* CH3O adsorbed on Ir(111) precovered with 2.9 CH2CHCH2 per nm², 1.03 nm² cell: optB88-vdW//rev-vdW-DF2 (remark: the same calculation in rev-vdW-DF2 missed its lab check on clean surfaces) formation energy (against CH4(g), H2O(g) and H2(g)) 1.04 eV, change in adsorption energy from the clean surface (positive if weaker) -0.03 eV
* CO2 adsorbed at 9.6 CO nm⁻² precoverage on the Si-terminated tetragonal WSi2(112) surface, 1.24 nm² cell: r²SCAN+rVV10//rev-vdW-DF2 (remark: the same calculation in rev-vdW-DF2 missed its lab check on clean surfaces; the surface itself rearranges; the layer rearranges into a lower form than its reference; an adsorbed state may be short-lived; the layer has a lower arrangement that the search missed; the search may have missed a lower arrangement of the layer; may include a further rebuilding of the surface; the layer is metastable) adsorption energy (negative if bound) 0.64 eV
* RhSi [Pnma, #62], Y diffusion via vacancies, on Rh's site, paired with a vacancy of Rh, axes b < a < c: r2SCAN Bader charge of Y (in the lowest state) 1.71 e, magnetic moment of Y (in the lowest state) 0 μB, relaxation volume (in the lowest state) 6.2 Å³, shortest Y-Rh distance (in the lowest state) 2.70 Å, shortest Y-Si distance (in the lowest state) 2.86 Å
* bixbyite In2O3, Ni replacing In (Ni_In), S6-symmetric In site, charge -1, 2 unpaired electrons: r2SCAN on-site force constant of Ni (softest direction) 7.6 eV/Å², on-site force constant of Ni (intermediate direction) 10.3 eV/Å², on-site force constant of Ni (stiffest direction) 10.3 eV/Å²
* polar o-Hf0.5Zr0.5O2 co-doped on the cation sublattice with Ga (6.25%) and P (6.25%), stress-free, one quasi-random Hf14Zr14Ga2P2O64 cell, single domain, axis 1 the long one and 3 along the polarization as counted from fluorite: r2SCAN (remark: not checked against measurements) piezoelectric constant d31 -10.9 pm/V, piezoelectric constant d32 -4.7 pm/V, piezoelectric constant d15 -9.3 pm/V, piezoelectric constant d24 5.0 pm/V
* amorphous Ga-Zn oxide (Ga:Zn = 2:1), O atom (neighbours Ga at 1.83 Å (which has 4 O), Ga at 1.93 Å (4 O), Ga at 2.11 Å (5 O); 1.51 Å from the defect) at an O vacancy (charge +2; the missing O was bonded to 3 Ga; nearest metals Ga at 1.9 Å, Ga at 1.9 Å, Ga at 2.1 Å, Ga at 3.2 Å and Zn at 3.5 Å), 1 eV broadening, energy scale calibrated to ZnO's measured peak: LAK with a full core hole on r²SCAN geometries (remark: such values missed their lab check; a learned potential made the glass; includes a lasting rearrangement of the glass) onset of the O K-edge absorption (where the cross-section reaches 0.25 Mb) 532.42 eV, centroid of the O K-edge absorption (over 528 to 548 eV) 538.30 eV, peak energy of the O K-edge absorption (1st of 2 peaks) 534.0 eV, peak energy of the O K-edge absorption (2nd of 2 peaks) 540.1 eV
* supported cluster of 6 rhenium atoms on bare β-Si3N4(0001), unreacted with the surface: PBEsol (remark: the same calculation in r2SCAN+rVV10 missed its lab check; the surface is metastable, as it has a lower form) energy of the heaped or upright form less the flat-lying form -1.24 eV
* the reaction Al(CH3)* → Al* + CH3* on Al/Ru-terminated RuAl(110): harmonic transition-state theory on RPBE//rev-vdW-DF2 log10 of the forward rate constant in s⁻¹ (200 °C) -0.9, log10 of the forward rate constant in s⁻¹ (300 °C) 1.3, log10 of the forward rate constant in s⁻¹ (400 °C) 2.9, log10 of the backward rate constant in s⁻¹ (300 °C, per site at unit coverages) 9.0
* Ni [Fm-3m, #225], isolated 1.73 nm thick (100) slab, 10 atomic layers, 300 K, current along [001]: RPBE on rescaled PBEsol geometries (remark: not checked against measurements; a lower magnetic state may have been missed) ballistic conductance per width 34.8 G₀/nm, ballistic conductance per cross-sectional area 1.52 ×10¹⁵ S/m², ratio to the bulk's ballistic conductance per area 0.860, ratio to the bulk's conductivity (at the same constant relaxation time) 0.837, share of the ballistic conductance in the majority spin channel 31 %
* OH-terminated amorphous InGaZnO4 (6.9 OH nm⁻²), band of the O-H stretch of hydrogen-bonded OH bonded to Ga and In (one mode per cell) at the reacting site after the step O-SiH2(NEt2)* + H2O → O-SiH2(OH)* + HNEt2 (earlier: SiH2(NEt2)2 binds at O-H and loses NEt2 as HNEt2), 1.2 nm² cell: r²SCAN+rVV10 (remark: one small patch, and a learned potential made the glass; the product may have lower forms) mean length of the stretching bonds 0.990 Å, Cartesian force constant between the bond's two atoms (along the bond) 36.9 eV/Å², hydrogen-bond length from H to O 1.73 Å
* ZrSiO4 [I41/amd, #141], Y replacing Zr (Y_Zr), charge +1, spin 1, about C1 symmetry, nucleus: O with 1 Si at 1.67 Å, 1 Zr at 2.20 Å and 1 Y at 2.61 Å, with the most spin: r²SCAN on HSE06 geometries quadrupole coupling eQVzz/h of ¹⁷O -6.64 MHz, net spin on the atom (in its Voronoi cell) 0.438 electrons
* interstitial In near the a-Al2O3/a-InGa3Zn2O8 interface, 1.7 Å into the amorphous InGa3Zn2O8 from interface 1, bonded to 5 O at charge +3, bonded to 3 O + 1 Zn at charge +1: HSE06 (remark: one site in one model; this method missed its lab check) isotropic In-115 hyperfine coupling of the atom with the most spin (charge state +2) 7314.0 MHz
* α-cristobalite SiO2(101) slab with 4.9 single Si–OH groups per square nanometer of surface, reaction O-InMe2* + MeOH → O-InMe(OMe)* + CH4 (co-reactant's ligand exchange; following O-H* + InMe3 → O-InMe2* + CH4; the grafted In is bonded to one O and one OH of the surface), 1.63 nm² cell: HSE06-D3(BJ)//r²SCAN+rVV10 lowest unoccupied level of the slab (after the step, with any gaseous product gone, relative to vacuum) -1.33 eV
* regular Ge-Ge bond with added F near the interface of nitrided GeO2 on Ge(001), 1.1 Å into the Ge from interface 2: r2SCAN (remark: one site in one model; not checked against measurements) binding energy (positive if bound) relative to a free F atom (charge 0 before and after) 3.02 eV, binding energy (positive if bound) relative to a free F atom (Fermi level at the VBM of Ge) 3.54 eV, binding energy (positive if bound) relative to a free F atom (Fermi level at mid-gap of Ge) 3.40 eV
* an O vacancy near the interface of orthorhombic Hf0.5Zr0.5O2(100) on amorphous Al2O3, 0.0 Å into the amorphous Al2O3 from interface 1: r2SCAN (remark: one site in one model; shallow levels aren't counted; a lower structure may be missing) stable charge with the Fermi level at the VBM of orthorhombic Hf0.5Zr0.5O2 2 e, stable charge with the Fermi level at the CBM of orthorhombic Hf0.5Zr0.5O2 0.00 e
* a-InGaO (In:Ga = 1:5), O atom (neighbours Ga at 1.79 Å (which has 4 O), In at 2.00 Å (4 O); 2.5 Å from the defect) at an O vacancy (charge +2; the missing O was bonded to 4 Ga; nearest metals Ga at 2.2 Å, Ga at 2.3 Å, Ga at 3.1 Å, Ga at 3.1 Å and Ga at 3.1 Å), 1 eV broadening, energy scale calibrated to ZnO's measured peak: LAK with a full core hole on r²SCAN geometries (remark: such values missed their lab check; a learned potential made the glass; includes a lasting rearrangement of the glass) onset of the O K-edge absorption (where the cross-section reaches 0.25 Mb) 529.85 eV, centroid of the O K-edge absorption (over 528 to 548 eV) 537.95 eV, peak energy of the O K-edge absorption (1st of 4 peaks) 530.4 eV, peak energy of the O K-edge absorption (2nd of 4 peaks) 532.7 eV, peak energy of the O K-edge absorption (3rd of 4 peaks) 535.3 eV, peak energy of the O K-edge absorption (4th of 4 peaks) 539.2 eV
* substitutional Ru on Al sites at the (112)[1-10] symmetric tilt grain boundary of θ-phase CuAl2, one solute atom per 0.83 nm²: r2SCAN (remark: not checked against measurements; a lower, rearranged form isn't counted; the fracture surfaces are metastable) free-surface segregation energy from a substitutional site in bulk CuAl2 (negative if bound) (solute left where the cleavage finds it) 0.12 eV
* B1 MgO, C replacing O (C_O), net spin 2 μB at charge 0 and 1 μB at charge -1: r2SCAN mass-weighted displacement ΔQ between the charge states (0/-1) 1.37 amu^½ Å, largest displacement of an atom between the charge states (0/-1) 0.10 Å
* RuSi [Pm-3m], Mo migration by the interstitial mechanism: RPBE on r²SCAN geometries (remark: not checked against measurements) energy of the true interstitial above the lowest form, where it takes a host atom's site 0.71 eV
* amorphous InGaZn4O7 capped with amorphous HfO2, O atom (bonded to 1 H at 0.98 Å, 1 Ga at 1.99 Å and 1 In at 2.20 Å; bonded to the added H; 5.3 Å into the amorphous InGaZn4O7 from the interface) at Al on Zn's site with added H (charge +2; 3.6 Å into the amorphous InGaZn4O7 from the interface) in a stack: HSE06 ΔSCF (remark: atoms' shifts narrowly missed their lab check; one small model of the interface) core-level O 1s binding-energy shift (relative to the same atom without the defect) 2.43 eV
* alpha-CaF2, vacancy on the Ca sublattice (V_Ca), net spin 0 μB at charge 0 and 1 μB at charge -1: r2SCAN (remark: one vibration describes it poorly; such values missed their lab check) effective phonon energy (charge 0, along the 0/-1 configuration coordinate) 34 meV, Huang Rhys factor (charge -1, from the geometry of charge 0) 130, effective phonon energy (charge -1, along the 0/-1 configuration coordinate) 30 meV
* clean InAs(001)-β2(2×4), reaction GaCl3(g) → GaCl2* + Cl* (dissociative adsorption; GaCl2 goes to the As atom and Cl to the In atom) at a threefold atom at the trench's edge and the dimer atom that it bears (bare In and bare As), 2.96 nm² cell: RPBE//r²SCAN+rVV10 (remark: not checked against measurements) adsorption energy before reaction (negative if bound) -0.75 eV, reaction energy (from the separated reactants to the product) -0.18 eV
* AlN [P63mc], ordered alloy with Sn on 1 of 8 Al sites, wurtzite structure, neutral Al7SnN8 cell of symmetry Cm, in tension along [0001], other stresses relaxed: r2SCAN (remark: the cell distorts with no load, and only one orientation of that was followed) volume change (at 11.9% tensile strain) 8.6 %, volume change (at 12.5% tensile strain) 9.2 %
* amorphous 5:1:6 indium-gallium-zinc oxide, O atom (neighbours Zn at 1.94 Å (which has 4 O), Zn at 2.08 Å (5 O), In at 2.12 Å (6 O)), defect-free, quenched sample 7: LAK ΔSCF on r²SCAN geometries (remark: not checked against measurements; a learned potential made the glass) core-level O 1s binding-energy shift (relative to its element's mean in the defect-free film) -0.54 eV